As measured, unstrained AlN (P63mc) has a thermal conductivity of 170 W/(m K) (manufacturer's data). Calculations on rock-salt aluminum nitride (-2% (110) biaxial strain) with PET-OMAD-S+D3(BJ) (machine-learned potential) yield an average κ_L at room temperature of 124.9 W/mK and a lattice thermal conductivity (κ_xx + κ_yy + κ_zz)/3 at room temperature with one isotope per element of 125.1 W/mK.

With PET-OMAD-S (machine-learned potential), we obtain for SnGe5 in #115 an average κ_L at room temperature of 12.98 W/mK, a lattice thermal conductivity perpendicular to the c axis at room temperature of 14.91 W/mK, a phonon thermal conductivity along the c-axis at room temperature of 9.104 W/mK and a lattice thermal conductivity (κ_xx + κ_yy + κ_zz)/3 at room temperature with one isotope per element of 13.80 W/mK.

With r2SCAN, we obtain for In2SbBi in #122 (remark: doubtful) an average κ_L at room temperature of 5.345 W/mK, a lattice thermal conductivity perpendicular to the c axis at room temperature of 5.389 W/mK, a phonon thermal conductivity along the c-axis at room temperature of 5.258 W/mK and a lattice thermal conductivity (κ_xx + κ_yy + κ_zz)/3 at room temperature with one isotope per element of 5.350 W/mK.

With PET-OMAD-S (machine-learned potential), we obtain for ordered Mg0.5Zn0.5O in #59 an average κ_L at room temperature of 10.02 W/mK and a lattice thermal conductivity (κ_xx + κ_yy + κ_zz)/3 at room temperature with one isotope per element of 10.17 W/mK.